Computed values

a-(ZrO₂)₀.₄₁₄(La₂O₃)₀.₁₄₉(SiO₂)₀.₂₉₉(HfO₂)₀.₁₃₈ by r2SCAN+rVV10 (remark: a learned potential made the glass; this method failed its lab check; its conductivities tend to be low) => Allen–Feldman thermal conductivity κ_AF at T = 600 K 0.886 W/(m·K)
a-(ZrO₂)₀.₈₉₅(Al₂O₃)₀.₁₀₅ by r2SCAN+rVV10 (remark: a learned potential made the glass) => volumetric mass density 5.134 g/cm3, tensile modulus 145.828 GPa, mean cation coordination number 6.147, mean nearest-neighbour bond distance 2.086 angstrom, ΔE_f -3.581 eV/atom
amorphous Ga50Si30W20 oxide by r2SCAN+rVV10 (remark: a learned potential made the glass; this method failed its lab check; its conductivities tend to be low) => Allen–Feldman thermal conductivity κ_AF at T = 600 K 0.638 W/(m·K)
amorphous Si87Al13 oxynitride with 43% N by r2SCAN+rVV10 (remark: a learned potential made the glass) => harmonic lattice specific heat C_V at 100 K 0.206 J g⁻¹ K⁻¹, harmonic lattice specific heat C_V at 150 K 0.360 J g⁻¹ K⁻¹, harmonic lattice specific heat C_V at 200 K 0.497 J g⁻¹ K⁻¹, harmonic lattice specific heat C_V at 250 K 0.616 J g⁻¹ K⁻¹, harmonic lattice specific heat C_V at 300 K 0.716 J g⁻¹ K⁻¹, harmonic lattice specific heat C_V at 400 K 0.867 J g⁻¹ K⁻¹
a-(HfO₂)₀.₆₁₂(Al₂O₃)₀.₂₅(ZnO)₀.₁₃₇ by r2SCAN+rVV10 (remark: a learned potential made the glass) => clamped-ion relative permittivity 3.75, static dielectric constant κ 15.2
a-Ge₄₄Te₅₀Se₆ by r2SCAN+rVV10 (remark: a learned potential made the glass; this method failed its lab check; its conductivities tend to be low) => Allen–Feldman thermal conductivity κ_AF at T = 600 K 0.162 W/(m·K)
a-Zr₁₈.₁₈Al₁₈.₁₈O₆₃.₆₄ (at.%), C interstitial, mean value for the sites sampled by r²SCAN (remark: the same calculation in HSE06 failed its lab check; a learned potential made the glass) => transition level (2-/4-) above E_v 3.36 eV, transition level (+/2-) above E_v 2.68 eV, transition level (2+/4-) above E_v 2.90 eV
a-In₆Sb₁₃Se₈₁ by r2SCAN+rVV10 (remark: a learned potential made the glass; its conductivities tend to be high) => amorphous limit of thermal conductivity (Cahill–Pohl) at 300 K 0.26 W/(m·K), Cahill–Pohl κ_min(T → ∞) 0.26 W/(m·K), v_L 2.17 km/s, shear wave velocity 1.17 km/s